First-principles data

## wurtzite GaAs [P63mc]
PBE results
elastic constant C33: 138.1 GPa
elastic constant C44: 32.47 GPa
Poisson's ratio (Hill average): 0.229
Vickers hardness (empirical estimate): 6.029 GPa
longitudinal speed of sound in a polycrystal: 4.742 km/s
transverse speed of sound in a polycrystal: 2.811 km/s
measured: GaAs (F-43m): Poisson's ratio = 0.24, Knoop hardness = 750 kgf/mm² (50 g load), longitudinal speed of sound = 5.24 km/s, transverse speed of sound = 3.35 km/s (single crystal, 300 K, piezoelectrically active shear mode)

## HfSSe [P3m1]
rev-vdW-DF2 results
elastic constant C33: 38.70 GPa
elastic constant C44: 11.11 GPa

## TaHfSe4 [P-6m2]
PBE+D3(BJ) results
elastic constant C33: 55.82 GPa
elastic constant C44: 18.82 GPa
Poisson's ratio (Hill average): 0.218

## tetragonal ScInN$_2$ [P4/mmm]
PBEsol results
elastic constant C33: 310.5 GPa
elastic constant C44: 129.1 GPa

## tetragonal TiWAl$_6$ [P4/mmm]
PBEsol results
elastic constant C33: 277.2 GPa
elastic constant C44: 106.0 GPa
Poisson's ratio (Hill average): 0.204
longitudinal speed of sound in a polycrystal: 6.958 km/s
transverse speed of sound in a polycrystal: 4.243 km/s
elastic Debye temperature: 564.6 K

## rhombohedral barium titanate
PBE results
elastic constant C33: 196.9 GPa
elastic constant C44: 31.60 GPa
Poisson's ratio (Hill average): 0.310
longitudinal speed of sound in a polycrystal: 5.113 km/s
transverse speed of sound in a polycrystal: 2.681 km/s
elastic Debye temperature: 374.6 K
measured: BaTiO3 (P4mm): longitudinal speed of sound = 5.47 km/s (thickness mode of piezoelectric plate), transverse speed of sound = 3.16 km/s (ceramic, poled, 90° cut to poling axis); BaTiO3 (tetragonal, P4mm): Poisson's ratio = 0.332 (polycrystal, 293 K)

## tetragonal digallium pentatelluride [I4/m]
PBEsol results
elastic constant C33: 65.97 GPa
elastic constant C44: 17.79 GPa
Poisson's ratio (Hill average): 0.160
longitudinal speed of sound in a polycrystal: 2.835 km/s
transverse speed of sound in a polycrystal: 1.803 km/s
elastic Debye temperature: 189.6 K

## trigonal In$_2$GaP$_3$ [P3m1]
PBEsol results
elastic constant C33: 140.5 GPa
elastic constant C44: 32.35 GPa
Poisson's ratio (Hill average): 0.280
Vickers hardness (empirical estimate): 5.523 GPa
longitudinal speed of sound in a polycrystal: 5.101 km/s
transverse speed of sound in a polycrystal: 2.821 km/s

## tetragonal ruthenium dioxide [P4$_2$/mnm]
PBE results
elastic constant C33: 526.0 GPa
elastic constant C44: 112.5 GPa
Poisson's ratio (Hill average): 0.330

## trigonal Cu$_2$GaScO$_4$ [P-3m1], on the lattice of Cu2GaAlO4
PBEsol results
elastic constant C33: 639.6 GPa
elastic constant C44: 4.09 GPa

## tetragonal ScAlN$_2$ [P4/mmm]
PBE results
elastic constant C33: 367.7 GPa
elastic constant C44: 201.1 GPa

## ZrSiO4 [I-4m2]
PBEsol results
elastic constant C33: 323.1 GPa
elastic constant C44: 43.78 GPa
Poisson's ratio (Hill average): 0.358
longitudinal speed of sound in a polycrystal: 8.021 km/s
transverse speed of sound in a polycrystal: 3.773 km/s
elastic Debye temperature: 561.6 K
measured: ZrSiO4 (phase not stated): Poisson's ratio = 0.25 (298 K); ZrSiO4 (zircon, I41/amd): transverse speed of sound = 4.828 km/s (single crystal, 298 K, Hill average from single-crystal elastic constants, ultrasonic pulse), Debye temperature = 725 K (derived from elastic constants); ZrSiO4 (zircon, metamict): longitudinal speed of sound = 8.308 km/s (single crystal, 298 K, metamict (radiation-damaged), Hill average from single-crystal elastic constants, ultrasonic pulse)

## tetragonal LiBeP [P4/nmm]
PBE+D3(BJ) results
elastic constant C33: 132.6 GPa
elastic constant C44: 46.06 GPa
Poisson's ratio (Hill average): 0.214
longitudinal speed of sound in a polycrystal: 8.103 km/s
transverse speed of sound in a polycrystal: 4.888 km/s
elastic Debye temperature: 697.0 K

## trigonal Ag$_2$CoGeO$_4$ [P-3m1]
PBE+D3(BJ) results
elastic constant C33: 52.52 GPa
elastic constant C44: 3.13 GPa

## tetragonal HgSrN [P4$_2$/mmc]
PBE results
elastic constant C33: 75.44 GPa
elastic constant C44: 15.16 GPa
Poisson's ratio (Hill average): 0.320
longitudinal speed of sound in a polycrystal: 3.223 km/s
transverse speed of sound in a polycrystal: 1.659 km/s
elastic Debye temperature: 195.7 K

## ZrSSe [P3m1]
PBE+D3(BJ) results
elastic constant C33: 42.49 GPa
elastic constant C44: 7.72 GPa

## wurtzite aluminum phosphide
r²SCAN+D3(BJ) results
elastic constant C33: 189.2 GPa
elastic constant C44: 40.79 GPa
Poisson's ratio (Hill average): 0.272
Vickers hardness (empirical estimate): 7.534 GPa
longitudinal speed of sound in a polycrystal: 8.203 km/s
transverse speed of sound in a polycrystal: 4.593 km/s
measured: AlP (zincblende, F-43m): Knoop hardness = 500 kgf/mm² (300 K)

## hexagonal W$_2$SeTe$_3$ [P-6m2]
LDA results
elastic constant C33: 74.34 GPa
elastic constant C44: 28.36 GPa
Poisson's ratio (Hill average): 0.195

## trigonal Cd$_3$ZnS$_3$Se [P3m1]
LDA results
elastic constant C33: 108.9 GPa
elastic constant C44: 16.19 GPa
Poisson's ratio (Hill average): 0.370
longitudinal speed of sound in a polycrystal: 4.264 km/s
transverse speed of sound in a polycrystal: 1.934 km/s
elastic Debye temperature: 225.9 K

## wurtzite aluminum antimonide [P6$_3$mc]
r2SCAN results
elastic constant C33: 119.2 GPa
elastic constant C44: 25.74 GPa

## rhombohedral YAl$_3$O$_6$ [R3]
LDA results
elastic constant C33: 330.9 GPa
elastic constant C44: 105.8 GPa

## Sr2NbSnO6 [P4/mmm]
PBEsol results
elastic constant C33: 276.9 GPa
elastic constant C44: 65.47 GPa
Poisson's ratio (Hill average): 0.230
longitudinal speed of sound in a polycrystal: 6.246 km/s
transverse speed of sound in a polycrystal: 3.698 km/s
elastic Debye temperature: 513.6 K

## hexagonal Cs$_3$AgO [P6$_3$/mmc]
PBEsol results
elastic constant C33: 26.45 GPa
elastic constant C44: 1.65 GPa
Poisson's ratio (Hill average): 0.285
longitudinal speed of sound in a polycrystal: 1.715 km/s
transverse speed of sound in a polycrystal: 0.941 km/s
elastic Debye temperature: 92.43 K

## rhombohedral Sc$_2$F$_3$Br$_3$ [R3]
PBE+D3(BJ) results
elastic constant C33: 18.06 GPa
elastic constant C44: 1.47 GPa
Poisson's ratio (Hill average): 0.336